Computed values

PdNi₂Si₃ (P4mm), Sb_Si (site 1 of 6), 1 in every 24 substituted by MACE-MPA-0 (machine-learned potential) => substitutional energy 1.36 eV
BaPbF6 (R-3), (11-20) surface, 3.7 Å film by mBEEF (remark: doubtful: it includes the strain energy of another functional's geometry) => surface energy σ 0.28 J m⁻²
W₃Cr₂ (P4/mmm) by r²SCAN => formation energy 0.14 eV atom⁻¹
Hf₂Sb(001) surface (I4/mmm), 14.2 Å thick by HSE => electron work function 4.19 eV
Be₁₂Pd (I4/mmm), neutral V_Pd, 52-atom host supercell by mTASK => DOS near EF (about ±0.4 eV) 0.148 states/eV per atom
TiPtNiZn(100) surface (I-4m2), 7.6 Å thick by WC => electron work function 4.17 eV
FeCo₃Si₄ (R3), Ge_Si (next to 6 Co, 1 Fe and 6 Si), 1 in every 16 substituted by PBEsol+DMFT => max. long-lived d moment (PM state) 0.394 Bohr magnetons, maximum equal-time d-shell moment 1.650 Bohr magnetons
TiTa2NbC4 (P4/mmm), (110) surface, 11.0 Å film by r2SCAN+SOC => DOS near EF (about ±0.2 eV) 0.389 states/eV per atom
Cu₂ZrS₃(001) surface (C2/m), 19.2 Å thick by BEEF-vdW => valence band maximum below the vacuum level 5.00 eV
ZrTiVSe₆ (Cm) by LDA (remark: doubtful: it includes the strain energy of another functional's geometry) => mixing energy relative to Ti₂VSe₆ and Zr₂VSe₆ in the C2/m structure 9.135 meV per atom
Cr₂₃C₆ (Fm-3m) by LDA (remark: doubtful: it includes the strain energy of another functional's geometry) => formation energy -0.13 eV atom⁻¹ [experimental value: formation enthalpy -87.2 kcal/mol, or -0.13 eV/atom (298 K)]
BaMg₂AuSi (I4mm) by r²SCAN => formation energy -0.54 eV atom⁻¹
tetragonal WO3 (P4/ncc), Ru substituting for W, 1 in 8 by WC (remark: doubtful: the moment doesn't fit the electron count, so bands are partly filled on this k-mesh) => total spin moment per cell 1.775 Bohr magnetons, largest local magnetic moment (spin contribution) 0.832 Bohr magnetons
Sn5Ge8C (Cm), In substituting for Sn (site 5 of 5), 1 in 15 by PET-OMAD-S (machine-learned potential) => substitutional energy 0.36 eV
In2Ga2N3As (R3m), Pb substituting for In (4-fold site), 1 in 8 by MS0 => DOS near EF (about ±0.4 eV) 0.117 states/eV per atom
RhPt₆Au (P4/mmm), neutral V_Au, 32-atom supercell, referenced to the pure elements by GGA-PBEsol => energy of formation 0.88 eV
Rb₂Zn₃O₄ (C2/c), neutral V_Rb, 36-atom host supercell by r²SCAN => mean outward NN displacement Δr around the defect 0.047 Å, largest displacement of a host atom 0.527 Å
VSiTe (P4/nmm), freestanding sheet, 3-layer stack by rMS-RPBEl => calculated energy gap 0.00 eV
ZrNbGa (P4/nmm), neutral Ga_Zr, 24-atom host supercell by HSE => DOS near EF (about ±0.4 eV) 0.561 states/eV per atom
TiIn₃ (I4/mmm), neutral Cᵢ, 36-atom host supercell by HSE => DOS near EF (about ±0.4 eV) 0.337 states/eV per atom
Y₃O (P6₃22) by r2SCAN+SOC => DOS near EF (about ±0.4 eV) 1.103 states/eV per atom
PtSeTe(010) surface (P2₁/m), 7.8 Å thick by mBEEF (remark: doubtful: it includes the strain energy of another functional's geometry) => surface energy σ 0.83 J m⁻²
YAg2Si2 (I4/mmm) by r2SCAN+rVV10+SOC => DOS near EF (about ±0.4 eV) 0.219 states/eV per atom
BaHOCl (Pnma), (010) surface, 11.9 Å film by HSE12 => calculated energy gap 6.02 eV